Relaxed structures from a DFT study of the ligand transfer O* + GeF4 → O-GeF3* + F*, which hands F to a top Zn atom (originally bonded to 3 O) on bare wurtzite ZnO(10-10)

They can include metastable forms and reference structures, such as a clean host or a free molecule. Learned potentials proposed many of the starting structures, and made any amorphous part.

A slab (F4GeO64Zn64), relaxed in r2SCAN+rVV10 with the first 64 atoms held:
133
Lattice="12.232 0 0 -5.4269 10.9622 0 0 0 25" pbc="T T F"
O 2.527 0.332 6
O 8.643 0.332 6
O 4.228 3.072 6
O 10.344 3.072 6
O -0.187 5.813 6
O 5.929 5.813 6
O 1.514 8.554 6
O 7.63 8.554 6
Zn 0.992 1.289 6.344
Zn 7.108 1.289 6.344
Zn 2.693 4.03 6.344
Zn 8.809 4.03 6.344
Zn -1.722 6.77 6.344
Zn 4.394 6.77 6.344
Zn -0.02 9.511 6.344
Zn 6.096 9.511 6.344
Zn 3.892 1.382 6.815
Zn 10.008 1.382 6.815
Zn -0.522 4.123 6.815
Zn 5.593 4.123 6.815
Zn 1.179 6.863 6.815
Zn 7.295 6.863 6.815
Zn -3.236 9.604 6.815
Zn 2.88 9.604 6.815
O 5.562 0.35 6.964
O 11.678 0.35 6.964
O 1.147 3.091 6.964
O 7.263 3.091 6.964
O 2.848 5.832 6.964
O 8.964 5.832 6.964
O -1.566 8.572 6.964
O 4.55 8.572 6.964
O 3.349 1.715 8.765
O 9.465 1.715 8.765
O -1.066 4.455 8.765
O 5.05 4.455 8.765
O 0.635 7.196 8.765
O 6.751 7.196 8.765
O -3.779 9.936 8.765
O 2.336 9.936 8.765
Zn 6.102 0.01 8.878
Zn 12.218 0.01 8.878
Zn 1.687 2.75 8.878
Zn 7.803 2.75 8.878
Zn 3.389 5.491 8.878
Zn 9.505 5.491 8.878
Zn -1.026 8.231 8.878
Zn 5.09 8.231 8.878
Zn 3.021 0.02 9.675
Zn 9.136 0.02 9.675
Zn 4.722 2.76 9.675
Zn 10.838 2.76 9.675
Zn 0.307 5.501 9.675
Zn 6.423 5.501 9.675
Zn 2.008 8.242 9.675
Zn 8.124 8.242 9.675
O 0.285 1.722 9.758
O 6.401 1.722 9.758
O 1.986 4.463 9.758
O 8.102 4.463 9.758
O -2.428 7.203 9.758
O 3.688 7.203 9.758
O -0.727 9.944 9.758
O 5.389 9.944 9.758
O 2.497 0.34 11.564
O 8.606 0.351 11.563
Zn 0.822 1.39 11.637
Zn 6.926 1.395 11.65
O 4.206 3.082 11.563
O 10.32 3.102 11.566
Zn 2.528 4.125 11.637
Zn 8.632 4.121 11.631
O -0.213 5.826 11.555
O 5.906 5.831 11.564
Zn -1.877 6.86 11.611
Zn 4.222 6.868 11.637
O 1.474 8.557 11.566
O 7.589 8.576 11.556
Zn -0.188 9.618 11.631
Zn 5.91 9.618 11.64
Zn 10.006 1.389 12.447
Zn 2.87 9.599 12.447
O 11.672 0.351 12.542
Zn 3.89 1.376 12.455
O 1.158 3.077 12.542
Zn -0.49 4.122 12.466
Zn 5.595 4.123 12.455
O 2.859 5.817 12.542
O 8.96 5.846 12.527
Zn 1.191 6.83 12.466
Zn 7.288 6.88 12.458
O -1.587 8.559 12.528
O 4.539 8.567 12.542
Zn -3.257 9.598 12.458
O 5.557 0.339 12.565
O 7.265 3.091 12.565
O -1.058 4.467 14.348
O 0.632 7.186 14.348
O 3.337 1.73 14.361
O 9.471 1.709 14.369
O 5.032 4.462 14.361
Zn 9.48 5.405 14.372
O 6.77 7.183 14.365
Zn -0.961 8.287 14.372
O -3.758 9.928 14.366
O 2.347 9.936 14.369
Zn -0.005 0.034 14.478
Zn 6.103 0.01 14.523
Zn 7.801 2.745 14.523
Zn 1.668 2.792 14.503
Zn 3.339 5.487 14.504
Zn 5.07 8.209 14.478
Zn -1.219 2.673 14.99
Zn 4.882 2.663 14.988
Zn 6.563 5.392 15.008
Zn 2.167 8.127 14.99
Zn -2.244 10.907 15.008
Zn 3.916 10.857 14.975
Zn 8.082 8.27 15.214
O 0.318 1.708 15.307
O 6.421 1.707 15.322
O 1.973 4.469 15.32
O 8.132 4.465 15.306
Zn 0.393 5.45 15.262
O -2.392 7.179 15.313
O 3.713 7.177 15.308
O -0.718 9.912 15.306
O 5.463 9.896 15.281
F -0.639 6.096 16.877
Ge -2.202 7.06 17.086
F -3.805 8.05 17.158
F 9.314 5.793 17.967
F -1.389 8.266 17.969

A slab (F4GeO64Zn64), relaxed in r2SCAN+rVV10 with the first 64 atoms held:
133
Lattice="12.232 0 0 -5.4269 10.9622 0 0 0 25" pbc="T T F"
O 2.527 0.332 6
O 8.643 0.332 6
O 4.228 3.072 6
O 10.344 3.072 6
O -0.187 5.813 6
O 5.929 5.813 6
O 1.514 8.554 6
O 7.63 8.554 6
Zn 0.992 1.289 6.344
Zn 7.108 1.289 6.344
Zn 2.693 4.03 6.344
Zn 8.809 4.03 6.344
Zn -1.722 6.77 6.344
Zn 4.394 6.77 6.344
Zn -0.02 9.511 6.344
Zn 6.096 9.511 6.344
Zn 3.892 1.382 6.815
Zn 10.008 1.382 6.815
Zn -0.522 4.123 6.815
Zn 5.593 4.123 6.815
Zn 1.179 6.863 6.815
Zn 7.295 6.863 6.815
Zn -3.236 9.604 6.815
Zn 2.88 9.604 6.815
O 5.562 0.35 6.964
O 11.678 0.35 6.964
O 1.147 3.091 6.964
O 7.263 3.091 6.964
O 2.848 5.832 6.964
O 8.964 5.832 6.964
O -1.566 8.572 6.964
O 4.55 8.572 6.964
O 3.349 1.715 8.765
O 9.465 1.715 8.765
O -1.066 4.455 8.765
O 5.05 4.455 8.765
O 0.635 7.196 8.765
O 6.751 7.196 8.765
O -3.779 9.936 8.765
O 2.336 9.936 8.765
Zn 6.102 0.01 8.878
Zn 12.218 0.01 8.878
Zn 1.687 2.75 8.878
Zn 7.803 2.75 8.878
Zn 3.389 5.491 8.878
Zn 9.505 5.491 8.878
Zn -1.026 8.231 8.878
Zn 5.09 8.231 8.878
Zn 3.021 0.02 9.675
Zn 9.136 0.02 9.675
Zn 4.722 2.76 9.675
Zn 10.838 2.76 9.675
Zn 0.307 5.501 9.675
Zn 6.423 5.501 9.675
Zn 2.008 8.242 9.675
Zn 8.124 8.242 9.675
O 0.285 1.722 9.758
O 6.401 1.722 9.758
O 1.986 4.463 9.758
O 8.102 4.463 9.758
O -2.428 7.203 9.758
O 3.688 7.203 9.758
O -0.727 9.944 9.758
O 5.389 9.944 9.758
O 5.834 5.801 11.518
O 7.597 8.639 11.519
O 2.516 0.293 11.604
O 8.61 0.392 11.572
Zn 0.837 1.352 11.631
O 4.258 3.094 11.604
O 10.338 3.076 11.568
Zn 8.632 4.03 11.57
Zn 2.565 4.13 11.631
O -0.196 5.813 11.568
Zn -1.808 6.917 11.571
Zn 4.188 6.886 11.645
O 1.446 8.553 11.572
Zn 5.896 9.632 11.645
Zn 6.921 1.424 11.676
Zn -0.23 9.606 11.676
O 8.902 5.863 12.239
Zn 7.228 6.901 12.295
Zn -0.446 4.074 12.447
Zn 2.829 9.635 12.438
Zn 3.896 1.377 12.464
Zn 10.033 1.385 12.507
O 1.203 3.05 12.517
Zn 1.184 6.837 12.507
O 4.492 8.6 12.51
O 5.565 0.34 12.582
O 11.694 0.343 12.572
Zn 5.617 4.173 12.552
O 2.856 5.81 12.573
O -1.59 8.522 12.649
Zn -3.273 9.56 12.55
O 7.292 3.124 12.65
Zn 9.51 5.476 13.93
O 6.751 7.199 14.113
O -1.094 4.473 14.291
O 3.373 1.702 14.392
O 9.476 1.758 14.404
O 0.604 7.169 14.403
Zn 5.099 8.222 14.433
O 2.312 9.952 14.37
Zn 1.678 2.752 14.476
O 5.182 4.522 14.502
Zn 3.402 5.483 14.521
O -3.775 9.791 14.503
Zn 6.805 10.953 14.521
Zn 6.071 0.026 14.556
Zn 7.84 2.807 14.587
Zn -1.061 8.169 14.584
Zn 4.883 2.7 15.018
Zn 2.168 8.135 14.971
Zn -2.276 10.871 15.021
Zn 3.874 10.892 14.973
Zn -1.233 2.7 15.204
Zn 0.432 5.386 15.202
O 0.327 1.694 15.282
O 6.447 1.753 15.335
O 2.025 4.431 15.283
Zn 6.527 5.665 15.309
O 3.725 7.197 15.272
Zn 8.029 8.077 15.307
O -0.735 9.885 15.334
O 5.404 9.911 15.27
O 8.324 4.683 15.386
O -2.528 6.901 15.383
Ge -2.578 5.398 16.502
F 7.069 7.003 16.651
F 10.143 3.655 16.809
F -0.799 5.73 16.809
F 9.048 5.776 18.038
